crystal & symmetry & case & method & remark & work function [eV] \\
\hline
(11-20)-oriented AuC2GaTi4 surface & P-6m2 & 4.6-Å-thick slab & HSE06 & - & 3.6 \\
(001)-oriented Au5InPd6 surface & Immm & 6.2-Å-thick slab & HSE06 & doubtful: the k-mesh, or the interpolation on it, may be too coarse & 5.1 \\
Ba3Ca4 & I4/mmm & (101) surface, 9.2 Å film & BEEF-vdW & - & 2.7 \\
Cu2HgSnS4 & Pmn21 & (010) surface, 13.4 Å film & optB88-vdW & - & 5.3 \\